First-principles data

Within HISS, the tetragonal Mn2FeB2 (101) surface (No. 127) (film thickness 7.7 Å) is found to have a near-Fermi-level density of states (DOS, window half-width ≈ 0.2 eV) of 0.146 states/eV per atom, a spin polarisation in the vicinity of the Fermi level of 60.28 % and a maximum atom-resolved spin moment of 3.830 μ_B.
The (11-20) surface of TaNiGa (P-6m2) (6.2 Å film) was studied in PBEsol, where its near-Fermi-level density of states (DOS, window half-width ≈ 0.2 eV) equals 0.962 states/eV per atom.
A neutral In vacancy (12-fold site) in Pd5In6 (C2/m) (33-atom cell, Pd-rich) was studied in r2SCAN, where its E_form equals 0.36 eV.
the orthorhombic In2Ga3As2Sb3 (100) surface (No. 44) (film thickness 6.5 Å) was studied in PET-OMAD-S+D3(BJ) (machine-learned potential), where its γ_surf equals 0.76 J/m^2.
Within PET-OMAD-S (machine-learned potential), a Zn substitutional on Ag (Zn_Ag) in tetragonal AgCuIn2Te4 (No. 121) (1 out of 4) is found to have an energy of substitution of -0.28 eV.
Within r2SCAN, the orthorhombic ordered GaAs0.5Sb0.5 (100) surface (No. 31) (film thickness 10.4 Å) is found to have an ionization energy of 4.94 eV.
Within PBEsol, the tetragonal VNi2Zn (110) surface (No. 123) (film thickness 3.6 Å) is found to have a near-Fermi-level density of states (DOS, window half-width ≈ 0.2 eV) of 1.117 states/eV per atom.
the monoclinic MgCdZn2Se4 (010) surface (No. 8) (film thickness 4.1 Å) was studied in PET-OMat-S (machine-learned potential), where its γ_surf equals 0.25 J/m^2.
orthorhombic Ca3SO5 (No. 44) was studied in HSE06, where its bulk modulus equals 74 GPa.
Within r2SCAN+rVV10, a neutral N vacancy (V_N) (next to 3 Ti and 3 Zr) in monoclinic Zr2TiRuN4 (No. 11) (32-atom supercell, elemental reference states) (remark: doubtful: it includes the strain energy of another functional's geometry) is found to have an E_form of 3.79 eV.
A neutral Rh vacancy (V_Rh) in rhombohedral Ca2Rh3As (No. 166) (24-atom supercell, elemental reference states) was studied in SG4 (remark: doubtful: it includes the strain energy of another functional's geometry), where its E_form equals 1.28 eV.
the tetragonal Y5PtAu4 (101) surface (No. 123) (film thickness 10.4 Å) was studied in r2SCAN, where its average nearest-neighbor distance equals 2.929 Å, its film thickness t from the outermost nuclear positions equals 9.693 Å and its smallest interatomic separation equals 2.755 Å.
Within r2SCAN, a neutral Pt-on-Co antisite (site 3 of 3) in Fe6Co3PtNi2 (Imm2) (36-atom cell, from the pure elements) (remark: doubtful: it includes the strain energy of another functional's geometry) is found to have an E_form of -0.26 eV.
Within MGGAC, orthorhombic MgPdAu6 (No. 69) is found to have a calculated energy gap of 0.00 eV.
tetragonal HfRhCoIn (No. 119) was studied in r2SCAN, where its unit cell dimension a equals 4.502 Å and its unit-cell edge length c equals 6.355 Å.
Within r2SCAN+D3(BJ), monoclinic tantalum triselenide (No. 11) is found to have a near-Fermi-level density of states (DOS, window half-width ≈ 0.4 eV) of 0.171 states/eV per atom.